First-principles data

## Ba-Rh-Zn compound Ba$_{2}$Rh$_{2}$Zn (R$\bar{3}$m), (11$\bar{2}$0)-oriented surface, slab thickness = 8.9 Å
GGA-PBEsol results
workfunction: 2.72 eV

## Sn$_{3}$TiS$_{2}$Se$_{6}$ (Cm), two-dimensional (2D) nanosheet, 1 ML
HSE06+D3 results
E$_{vac}$ − E$_{CBM}$: 5.65 eV

## GaIn$_{4}$As$_{2}$Sb$_{3}$(100) slab (Imm2), slab thickness = 6.7 Å
r²SCAN results
surface energy per unit area: 0.49 J/m2

## Pd-Cu-Ga compound PdCuGa (I4mm), (100)-oriented surface, slab thickness = 6.2 Å
PET-MAD-S 1.6 (machine-learned potential) results
surface energy per unit area: 1.54 J/m2

## AlSBr (C2/m), neutral S on the Br site, cell size N$_{atoms}$ = 36
r2SCAN+D3(BJ) results
mean outward displacement of first-shell atoms from the defect site: -0.034 Å
largest displacement of a host atom: 1.241 Å

## Ti-Ru-Ag compound Ti$_{4}$RuAg (P4/mmm), (110)-oriented surface, slab thickness = 6.4 Å
r²SCAN results
surface energy per unit area: 2.17 J/m2

## lanthanum manganese nitride (La$_{3}$Mn$_{2}$N$_{5}$) (Immm), (010)-oriented surface, slab thickness = 3.7 Å
HSE results
remark: not the ground state
largest local spin magnetic moment μ$_{spin}$: 3.128 μB

## Ag3VTe4 (P-43m)
HSE results
calculated max. energy gap near E$_{F}$: 1.297 eV
calculated energy gap between occupied and unoccupied states: 1.297 eV

## Ba-Ca-Pb compound BaCaPb (Pnma), Bi atom occupying a Pb lattice site, 1 out of 8
GGA-PBEsol results
substitutional energy: -0.60 eV

## Nb-Mo compound Nb$_{4}$Mo (I4/m)
MACE-MPA-0 (machine-learned potential) results
elastic tensor component C$_{44}$: 0.90 GPa
Poisson's ratio (Voigt–Reuss–Hill average): 0.447
isotropic aggregate V$_{P}$: 4.979 km s⁻¹
transverse elastic wave velocity in the polycrystal: 1.542 km s⁻¹
elastic Debye temperature θ$_{D}$: 201.0 K

## Rh$_{4}$P$_{4}$SeS$_{3}$ (R3)
GGA-PBEsol results
ΔH$_{f}$: -0.79 eV atom⁻¹

## Cr$_{2}$Ti$_{2}$C$_{3}$N(11$\bar{2}$0) slab (R$\bar{3}$m), slab thickness = 4.4 Å
r2SCAN+rVV10 results
workfunction: 4.25 eV

## lead cadmium tin telluride (Pb$_{2}$CdSnTe$_{4}$) (R3m), (11$\bar{2}$0)-oriented surface, slab thickness = 6.7 Å
HSE results
average nearest-neighbor distance ⟨d$_{NN}$⟩: 2.903 Å
separation of the film's two opposite outermost atomic planes: 4.677 Å
shortest interatomic distance d$_{min}$: 2.699 Å

## titanium monoselenide (Pnma)
r²SCAN results
ΔH$_{f}$: -1.27 eV atom⁻¹
experiment: TiSe (phase not stated): formation enthalpy = -1.15 eV/atom (298.15 K, provisional value, uncertainty 42 kJ/mol, phase homogeneity range uncertain, calorimetry)

## Co-Ni-Cu compound CoNi$_{4}$Cu (P4/mmm), (101)-oriented surface, slab thickness = 4.8 Å
GGA-PBEsol results
surface energy per unit area: 2.58 J/m2

## YScSi (I4/mmm), (001) surface, 7.6 Å film
MS1 results
remark: doubtful: it includes the strain energy of another functional's geometry
surface energy per unit area: 0.97 J/m2